* monoclinic ThICl3 (space group C2/m): r2SCAN+rVV10 mean Bader charge (Th) 2.52 e, mean Bader charge (I) -0.58 e, mean Bader charge (Cl) -0.65 e